Computed values

Compound; Case; Functional; EA [eV]
vacancy-ordered double perovskite Cs2SnBr6; (111) surface plane, 6.2 Å thick; r2SCAN meta-GGA; 4.33